DFT results

Calculations on the In3Se2S2(40-1) surface (C2/m, #12) with r2SCAN yield a surface energy of 0.2 J/m2.